{"compound": "hydroxylated α-Al2O3(0001) surface (15.3 bridging OH nm⁻²)", "system": "reaction O-H* + O-SiMe2(NMe2)* → (O)2SiMe2* + HNMe2 (later ligand exchange; following O-H* + SiMe2(NMe2)2 → O-SiMe2(NMe2)* + HNMe2; the grafted Si is bonded to one O of the surface), surface cell area 1.37 nm²", "method": "r²SCAN+rVV10", "remark": "not checked against measurements", "reaction energy including product desorption [eV]": 0.53, "reaction energy with products still adsorbed [eV]": 0.08, "ΔE_des of the gaseous product [eV]": 0.45}
{"compound": "an O vacancy with added 2 F near the interface of amorphous SiO2 on amorphous InGaZnO4 (model 2)", "system": "1.2 Å into the amorphous InGaZnO4 from interface 1", "method": "DFT-HSE06", "remark": "one site in one model; the defect moves or rebonds away from this site; a nearby site is lower; a lower structure may be missing; not checked against measurements", "E_reaction (passivation, F2 reservoir) at EF = E_midgap of amorphous InGaZnO4, negative for exothermic [eV]": -4.63, "passivation energy, 2 HF in and H2 out, exothermic < 0, Fermi level at amorphous InGaZnO4 mid-gap [eV]": 1.18}
{"compound": "wurtzite ZnO", "space_group": "P63mc", "system": "Ti on Zn's site, charge +2, no free-carrier scattering, 1e20 defects/cm³", "method": "PBEsol (partly with r²SCAN force constants) + T-matrix and Boltzmann transport", "remark": "the same calculation in r2SCAN missed its lab check on dopants that give free carriers; the defect's scattering is probably a little low; the longest shear waves are probably too slow", "average phonon-defect scattering rate at 0.5 THz due to force-constant changes only [ns⁻¹]": 0.030, "average phonon-defect scattering rate at 1 THz due to force-constant changes only [ns⁻¹]": 0.32}
{"compound": "gas-phase reaction between WO2Cl2 and HI yielding the addition product WO(OH)Cl2I", "method": "PBE0-D3(BJ)//ωB97X-D3(BJ)", "remark": "not checked against measurements", "reaction enthalpy ΔHr (298 K) [kJ/mol]": -37.3}
{"compound": "the gas-phase dissociative ionization e⁻ + (SiF3)2O → SiF3OSiF2⁺ (rearranged) + F + 2 e⁻", "system": "parent molecule: hexafluorodisiloxane", "method": "CCSD(T)//ωB97X-D3(BJ)", "remark": "not checked against measurements", "thermochemical threshold at 0 K [eV]": 15.42}
{"compound": "reaction Ru(CH3C(CH)C(CH2)CH3)* → Ru* + CH3C(CH)C(CH2)CH3* on Ru/Si-terminated CsCl-type RuSi(110)", "method": "optB88-vdW//rev-vdW-DF2", "remark": "the same calculation in rev-vdW-DF2 missed its lab check; a much lower path may exist; an earlier saddle may be higher; only an estimate, as no saddle converged", "barrier height from the adsorbed reactant to the transition state [eV]": 1.56}
{"compound": "amorphous SiO2 with 4.1 OH per nm²", "system": "reaction OH* + imidazole → N2C3H3* + H2O, 1.45 nm² cell, gas at 10 Pa", "method": "transition-state theory on rev-vdW-DF2//r²SCAN+rVV10", "remark": "this method missed its lab check on sticking probabilities; one patch of a glass that a learned potential made; the adsorbed and transition states count from slightly different forms of the surface; the reference surface relaxed to a lower form; the slab has a lower form", "log10 of net reaction events per site per second at 150 °C, disregarding competing reactions": -11.9, "log10 of net reaction events per site per second at 250 °C, disregarding competing reactions": -8.5, "log10 of net reaction events per site per second at 350 °C, disregarding competing reactions": -7.3, "log10 of net reaction events per site per second at 450 °C, disregarding competing reactions": -6.4}
{"compound": "N_O in amorphous In-Ga-Zn-O (In:Ga:Zn = 5:1:6)", "system": "host O site with Zn/In/Zn/In neighbours originally at 1.99/2.05/2.12/2.31 Å", "method": "HSE06 (relaxed in HSE06)", "remark": "a learned potential made the glass; not checked against measurements, and a related check on crystals missed; one site in one model", "donor level (+/0) below Ec [eV]": 1.22, "acceptor level (0/-) below Ec [eV]": 0.02, "transition level (+/-) above Ev [eV]": 1.66, "donor level (+/0) above Ev [eV]": 1.07, "acceptor level (0/-) above Ev [eV]": 2.26}
{"compound": "clean Cu(111)", "system": "reaction [CHO2]* + Hf(NMe2)4 → NMe2* + [CHO2]Hf(NMe2)3* (Hf(NMe2)4 = tetrakis(dimethylamido)hafnium) at a full inhibitor layer of HCOOH (bound by HCOOH → CHO2* + ½ H2; 6.7 per nm²), lateral cell area 1.48 nm², under 10 Pa of gas", "method": "transition-state theory on rev-vdW-DF2//r²SCAN+rVV10", "remark": "not checked against measurements; from a constrained structure, not a true saddle; with estimated vibrations", "decadic logarithm of the rate coefficient in s⁻¹ for reaction out of the adsorbed state at 250 °C": 1.8}
{"compound": "amorphous indium zinc oxide with an atomic In:Zn ratio of 1:3", "system": "O atom (neighbours Zn at 1.98 Å (which has 4 O), In at 2.10 Å (5 O), In at 2.13 Å (5 O), In at 2.40 Å (6 O)), no defects, quench #1, broadening = 1 eV, energy calibrated to expt. ZnO peak", "method": "r²SCAN with a full core hole", "remark": "such values missed their lab check; a learned potential made the glass", "oxygen K-edge XAS onset (0.25 Mb cross-section threshold) [eV]": 531.75, "spectral centroid Ec of the oxygen K-edge absorption in the range 528 to 548 eV [eV]": 538.20, "energy position E_max of the only O K-edge XAS maximum [eV]": 536.5}
{"compound": "gas-phase dissociative ionization e⁻ + i-C3F7I → CF3CICF3 + F⁺ + 2 e⁻", "system": "parent molecule: heptafluoro-2-iodopropane", "method": "PBE0-D3(BJ)//ωB97X-D3(BJ)", "thermochemical threshold at 0 K [eV]": 21.68}
{"compound": "β-ZrF4(100)", "system": "reaction Zr(NH3)* + NH3(g) → Zr(NH3)2* at a top Zr atom (originally bonded to 6 F), 1.54 nm² cell", "method": "HSE06-D3(BJ)//r²SCAN+rVV10", "remark": "not checked against measurements", "energy of reaction for ligand uptake [eV]": -1.04}
{"compound": "adatom-reconstructed clean Si(111)-2×2", "system": "reaction PH3(g) → PH2* + H* (dissociative adsorption; PH2 goes to the Si rest atom and H to the Si adatom) at an adatom and the nearest rest atom (bare Si and bare Si), surface cell area 1.54 nm²", "method": "transition-state theory on rev-vdW-DF2//r²SCAN+rVV10", "remark": "r2SCAN+rVV10 missed its lab check on barriers; the path was followed in a higher electronic state", "base-10 logarithm of the per-site rate (s⁻¹, per free site) of barrier crossing from the gas at 1 Torr and 400 °C": 3.5, "base-10 logarithm of the per-site rate (s⁻¹, per free site) of barrier crossing from the gas at 1 Torr and 600 °C": 3.2, "base-10 logarithm of the per-site rate (s⁻¹, per free site) of barrier crossing from the gas at 1 Torr and 800 °C": 3.0, "base-10 logarithm of the per-site rate (s⁻¹, per free site) of barrier crossing from the gas at 1 Torr and 1000 °C": 2.9}
{"compound": "SiC", "space_group": "F-43m", "system": "slip by 1/2[110] on (001), between atomic planes 1.09 Å apart", "method": "DFT-r2SCAN", "slip vector magnitude [Å]": 3.080}
{"compound": "isolated neutral Ta–Au diatomic system", "system": "lowest state identified, spin-unrestricted SCF", "method": "scalar-relativistic r²SCAN", "net number of unpaired spins at a separation of 1 Å": 4, "net number of unpaired spins at a separation of 1.1 Å": 4, "net number of unpaired spins at a separation of 1.2 Å": 4, "net number of unpaired spins at a separation of 1.3 Å": 4, "net number of unpaired spins at a separation of 1.4 Å": 4, "net number of unpaired spins at a separation of 1.5 Å": 4}
{"compound": "unsupported c-HfO2(111) film (P-43m, 5 cation layers)", "system": "NH groups replacing surface oxygen one for one, 2 per 44 Å² on each face", "method": "r²SCAN+rVV10", "remark": "not checked against measurements; the film left that phase as it relaxed, and what it became depends on the search; sensitive to the arrangement of H", "average bond length in cation layer 1 from the surface with the higher vacuum level [Å]": 2.125, "average bond length in cation layer 2 from the surface with the higher vacuum level [Å]": 2.123, "average bond length in cation layer 3 from the surface with the higher vacuum level [Å]": 2.119, "average bond length in cation layer 4 from the surface with the higher vacuum level [Å]": 2.118, "average bond length in cation layer 5 from the surface with the higher vacuum level [Å]": 2.133}